Crystal & Symmetry & System & Functional & Remark & Result \\
\hline
dissociative electron capture by gaseous IrCl3(OH) to form the IrCl3⁻ anion and neutral OH & - & - & PBE0-D3(BJ)//ωB97X-D3(BJ) & not checked against measurements; a ground state's spin is unsure & thermochemical threshold at 0 K -0.74 eV \\
amorphous In2O3 & - & O atom (bonded to 4 In at 2.18 to 2.37 Å), quenched structure 4, no defects & HSE06 on r2SCAN geometries & such values missed their lab check; a learned potential made the glass & oxygen-17 quadrupolar coupling C_Q 3.56 MHz \\
atomic F adsorbed on amorphous Ta2O5 with 4.7 OH per nm² & - & coverage 0.79 per nm² & r2SCAN+rVV10 & one small patch, and a learned potential made the glass; the surface is metastable, as it has a lower form & surface deformation energy 2.98 eV; interaction term of the adsorption energy, with adsorbate and surface in their deformed geometries -5.47 eV; dispersion component of the adsorption energy from the nonlocal correlation functional -0.03 eV; ΔZPE_ads 0.06 eV; ω_max of the adsorbate (harmonic) 580 1/cm \\
low-cristobalite SiO2(101) (single-silanol coverage: 4.9 nm⁻²) & - & band of the antisymmetric N-C stretch of CH3 bonded to N (mixed with the rock of CH3 bonded to N; skeletal bend at Si bonded to two C, N and O; one mode per cell) at the reacting site after the step O-H* + SiMe2(NMe2)2 → O-SiMe2(NMe2)* + HNMe2, in-plane cell area of 1.6 nm² & r2SCAN+rVV10 & the product may have lower forms & ⟨d⟩ of the stretching bonds 1.469 Å; interatomic force constant along the bond axis, from the Cartesian Hessian 18.8 eV/Å²; contrib. of named motion to band 41 % \\
V_O near the GeO2/Ge(001) interface & - & 1.9 Å into the amorphous GeO2 from interface 1, total charge 0, reaction: Ge-Ge + H2 → Ge-H + H-Ge & r2SCAN+rVV10 & one path at one site in one model; not checked against measurements & relative energy of the initial state (zero: separated neutral site and H2 gas molecule) 0.06 eV; ΔE_TS vs. neutral site + H2(g) 2.28 eV; E_FS − E(site⁰) − E(H2, gas) 0.57 eV \\
amorphous InGaZnO4 generated with a cooling rate of 270 K/ps & - & Zn atom (neighbours O at 1.88, 1.95 and 1.97 Å; nearest metal Ga at 2.98 Å; 1.95 Å from the defect) at an O vacancy (charge +1; the missing O was bonded to 2 In and 1 Zn; nearest metals Zn at 1.9 Å, In at 2.2 Å, In at 2.5 Å, Zn at 2.8 Å and Zn at 3.1 Å) & r²SCAN & a learned potential made the glass; this form is never the stable one in HSE06 & local s spin magnetization inside the PAW sphere 0.027 electrons; atomic p spin population (PAW sphere) 0.031 electrons; local d spin magnetization in the PAW sphere 0.007 electrons \\
wurtzite aluminium nitride & P63mc, no. 186 & Ge_N, charge +2, spin 3/2, about C3v symmetry, nucleus: Al with 4 N at 1.85 to 1.94 Å and 1 Al at 2.61 Å, 4.63 Å from the atom with the most spin, mean of 3 alike & PBEsol on HSE06 geometries & the isotropic part lacks core polarization & a_iso(²⁷Al) 4.58 MHz; ²⁷Al anisotropic hyperfine constant b (A∥ = a + 2b) 0.83 MHz \\
pentamolybdenum trisilicide & I4/mcm, no. 140 & molybdenum–silicon divacancy & RPBE & the same calculation in r2SCAN missed its lab check on diffusion in compounds; a lower path may exist & basal-plane migration energy 2.80 eV; activation energy for diffusion in the basal plane (formation + migration), stoichiometric crystal at 300 °C 5.12 eV; migration energy in the basal plane, referenced to the lowest-energy metastable state on the migration path 1.82 eV; E_m along c 1.87 eV; Q∥c (formation plus migration), stoichiometric crystal at 300 °C 4.19 eV \\
supported Ta_4 cluster on bare c-TaN(100) with a distorted substrate & - & lowest-energy 3D or upright configuration & PBEsol & a soft, vacancy-free slab, unlike the real crystal & min. d(Ta–Ta), intracluster 2.58 Å; distance to the nearest surface N atom 2.04 Å; q_B(cluster) 0.97 e; cluster net spin magnetic moment from Hirshfeld analysis 2.0 μB; E_adh, frozen free-cluster reference (positive = bound) 8.39 eV \\
regular Si–O bond near the a-SiO2/a-InGaZnO4 interface (model 2) & - & 2.1 Å into the amorphous SiO2 from interface 1, total charge 0, reaction: Si-O + a free H atom → Si• + H-O & RPBE & one path at one site in one model; an end point may not be fully relaxed; a higher saddle may be missing; more than one step, with one saddle converged; not checked against measurements & energy of the transition state relative to the neutral site alone and a free H atom 1.00 eV \\
4H-SiC(000-1), with one H on each top C atom & - & etch step (*Si)3CH + HCl(g) → (*Si)2CH2 + *SiCl (HCl breaking the C-Si back bond), 0.98 nm² cell & r2SCAN+rVV10 & not checked against measurements; on the hexagonally stacked one of this polytype's two terraces & initial-state adsorption energy E_ad (negative for binding) -0.16 eV \\
Ru(CH2CHCHCHCHCH)(C6H6) (with cyclic CH2CHCHCHCHCH) adsorbed on the Ru(10-15) slab & - & - & RPBE//rev-vdW-DF2 & the same calculation in rev-vdW-DF2 missed its lab check & E_f [reference phases: Ru(s), CH4(g), H2(g)] 12.78 eV \\